DFT results

At the ωB97M-V//r2SCAN+rVV10 level, the reaction O-BH2* + O3 → O-BH(OOOH)* (oxidant's insertion; following O-H* + BH3 → O-BH2* + H2; the grafted B is bonded to one O of the surface) on hydroxylated α-cristobalite SiO₂(101) with 4.9 single silanols per nm² (1.63 nm² cell) (remark: not checked against measurements) shows an adsorption energy before reaction (negative if bound) of -0.26 eV and a reaction energy (from the separated reactants to the product) of -4.51 eV. At the RPBE//r2SCAN+rVV10 level, the etch step Br2(g) → Br (on a further Ge and a further Ge) + Br (on a further H), with the surface's Ge-Ge and Ge-H parted, which frees HBr (the first reaction of Br2 near the Ge-Ge back bond of (*Ge)GeBr3; once the site has reacted with 2 HBr) on Ge(111), with one H on each top Ge atom (1.25 nm² cell) (remark: not checked against measurements) shows an adsorption energy before reaction (negative if bound) of 0.11 eV and a reaction energy (from the separated reactants to the product) of 0.83 eV. At the rev-vdW-DF2//r2SCAN+rVV10 level, the etch step (*Ge)2(*GeCl)SiCl + Cl2(g) → (*Ge)(*GeCl)SiCl2 + *GeCl (Cl2 breaking the Si-Ge back bond; Ge in place of three of the site's Si neighbours) on chlorine-passivated Si(100)-2×1 surface with one chlorine atom on each dimer atom (1.18 nm² cell) (remark: not checked against measurements) shows an adsorption energy before reaction (negative if bound) of -0.17 eV and a reaction energy (from the separated reactants to the product) of -1.32 eV. According to HSE06-D3(BJ)//r2SCAN+rVV10, the etch step COF2(g) → COF (on 1 N) + F (on 1 Si) (COF2 breaking its C-F bond) on bare β-Si3N4(10-10) (1.32 nm² cell) (remark: not checked against measurements) has an adsorption energy before reaction (negative if bound) of -0.95 eV and a reaction energy (from the separated reactants to the product) of -1.89 eV. At the HSE06-D3(BJ)//r2SCAN+rVV10 level, the reaction Si2Cl6 → SiCl3* + SiCl3* (dissociative adsorption; SiCl3 = trichlorosilyl) on adsorbate-free anatase TiO₂(101) (1.16 nm² cell) (remark: not checked against measurements) shows an adsorption energy before reaction (negative if bound) of -1.11 eV, a reaction energy (from the separated reactants to the product) of -1.34 eV and a reaction energy (from the separated reactants to the product, at the best site found) of -1.37 eV.